Computed values

formula	space group	case	theory	mean distance to the nearest neighbour [Å]	distance between the film's outermost nuclei [Å]	shortest distance between two atoms [Å]
B20 RuSi(001) surface	-	thickness t = 7.1 Å	DFT (PBE)	2.428	5.476	2.417
Cd₄MgSe₂Te₃(100) surface	I4̄m2	thickness t = 9.0 Å	DFT (PBEsol)	2.670	7.609	2.534